DFT results

crystal  space group  theory  result  experiment
ScFeC2  P4/nmm  DFT (r2SCAN)  bulk modulus B0 176 GPa  -
Tl₃VSe₄  I4̄3m, No. 217  hybrid DFT (HSE06)  computed smallest valence-to-conduction band separation at the same k-point 2.30 eV; computed E_gap with SO coupling 2.22 eV; computed SOC-corrected minimum direct gap 2.22 eV  -
C₃H₆N₈  P1̄, No. 2  hybrid DFT (HSE06)  computed bandgap energy 5.3 eV  -
TlBiNiCl₆  P312, No. 149  r²SCAN+U+rVV10  heat of formation -1.1 eV per atom  -
MnAl  Pnma  DFT (r2SCAN)  magnetisation μ0M 1.29 T; spin polarization ratio at the Fermi level -28 %  MnAl (L1_0, P4/mmm): saturation magnetisation 0.704 T (298 K)
scheelite-type lanthanum arsenate  -  DFT (r2SCAN)  E(VB) − E(VB−1) 0.00 eV  -
gibbsite Al(OH)3  P21/c  r²SCAN+rVV10  K/G 2.26; speed of sound (longitudinal) 6.37 km s⁻¹; shear wave velocity 3.36 km s⁻¹; average sound velocity 3.76 km s⁻¹; Debye temperature θD 575 K; minimum lattice thermal conductivity κ_min 1.9 W/m-K  -
Mg₂CrI₆  C2/m, No. 12  r²SCAN+U+rVV10  energy above the convex hull 5 meV per atom; theoretical density 4.68 g/cm^3; formation enthalpy with spin-orbit coupling -0.982 eV per atom  -
TlInO3  R-3  hybrid DFT (HSE06)  computed bandgap energy 1.2 eV  -
Sr₂La₂CuMnO₈  C2/m, No. 12  r²SCAN+U  splitting between the top valence band and the next same-spin band 0.11 eV  -
Ba2RhPd4Sb3  P-4m2  DFT (r2SCAN)  magnetisation μ0M 0.055 T; spin polarization ratio at the Fermi level -21 %  -
Ca₄AuBi₂  R3̄m, No. 166  r²SCAN+rVV10  wavelength of the reflectance dip 400 nm; reflectance at the dip minimum 48 %  -
RbRhUS₃  Cmcm, No. 63  DFT (r2SCAN)  rhodium 4d density of states at the Fermi energy per eV per rhodium atom 0.61; uranium 6d density of states at the Fermi energy per eV per uranium atom 0.071; uranium 5f density of states at the Fermi energy per eV per uranium atom 1.02; sulfur 3p density of states at the Fermi energy per eV per sulfur atom 0.078  -
Cr₂Ni₆Rh  Fmmm, No. 69  DFT (r2SCAN)  heat of formation 0.0 eV per atom  -
K₂PbAs₂O₇  R32, No. 155  DFT (r2SCAN)  average electron effective mass 0.53 m0  -
La₈AuZn₂  C2/m, No. 12  DFT (r2SCAN)  mean Bader basin volume V_Bader of La 30.6 Å3; mean Bader basin volume V_Bader of Au 36.7 Å3; mean Bader basin volume V_Bader of Zn 31.3 Å3  -